Computed values

CPN3 in R-3c
functional: r²SCAN+rVV10
cell volume per atom: 6.9 A^3/atom

Cu₄Pd in No. 84
functional: DFT (r2SCAN)
bulk modulus B: 168 GPa

chromous sulfide (CrS) in No. 15
functional: DFT (r2SCAN)
total magnetic moment per atom: 0.00 μB per atom

FeScC₂ in No. 194
functional: DFT (PBEsol)
theoretical density: 5.21 g/cm3
energy above the convex hull of competing phases: 85 meV/atom
electronic density of states at the Fermi level N(E_F): 0.55 per eV per atom

TcOsSrNaO₆ in No. 146
functional: DFT (r2SCAN)
maximum local moment m_max: 1.38 μ_B
magnetization: 0.00 T

manganese(IV) fluoride (MnF₄) in No. 64
functional: r²SCAN+U
calculated direct band gap: 1.60 eV

WIn₂N₄ in No. 91, no spin
functional: DFT (r2SCAN)
ΔH_f: -0.09 eV per atom

CsCl-type nickel monoaluminide
functional: DFT (PBEsol)
total magnetic moment per atom: 0.00 μB per atom

W3Ge2 in P4/mmm
functional: DFT (r2SCAN)
ΔH_f: 0.10 eV per atom

Mn₇Bi₅O₁₈(101) surface in No. 2
functional: DFT (r2SCAN)
ionisation energy: 5.26 eV

Ru₂NiCuO₆ in No. 7
functional: r²SCAN+U
cell volume per atom: 10.3 A^3/atom

InFeCa in No. 74
functional: DFT (r2SCAN)
ΔH_f: -0.34 eV per atom

NiSrC in No. 12
functional: DFT (r2SCAN)
ΔH_f: -0.12 eV per atom

Ni2Pd3 in P4/nmm
functional: PBEsol+DMFT at 600 K with a fixed double counting, paramagnetic
energy gap from paramagnetic DMFT: 0.0 eV
ratio of the DMFT effective mass to the band mass: 2.00
Sommerfeld coefficient γ per formula unit from DMFT: 62.4 mJ/(mol K²)
highest DMFT-calculated instantaneous local moment along the quantization axis: 1.08 μ_B
largest long-lived local moment along one axis in paramagnetic DMFT: 0.64 μ_B

HfNiBi₂O₆ in No. 7
functional: HSE06+D3
maximum local moment m_max: 1.69 μ_B
magnetization: 0.00 T
min(E_non-FM) − E_FM: -38 meV per magnetic atom

FeGa2Al in P63/mmc
functional: DFT (r2SCAN)
total magnetic moment per atom: 0.00 μB per atom